* K_Pd in a-Pd$_{80}$Si$_{20}$, unweighted average over sites: PBEsol on r2SCAN geometries (remark: not checked against measurements; a learned potential made the glass; some hops differ from the host atom's; only 1 site gave a value; sites were chosen for an easy hop of the host's atom) binding energy to a neighbouring Pd vacancy (positive if they attract) 1.20 eV